Calculated properties

GGA-PBEsol gives HfTiCSi (Pm) a heat of formation of -0.78 eV atom⁻¹.

HSE gives BaIn4GeSi2 (P4/mmm, no. 123) (remark: doubtful: it includes the strain energy of another functional's geometry) a heat of formation of -0.02 eV atom⁻¹.